Simulation summary

| Crystal | Space group | Functional | Formation energy [eV atom⁻¹] |
|---|---|---|---|
| Mn5Ir | Cmmm | DFT-r2SCAN | -0.25 |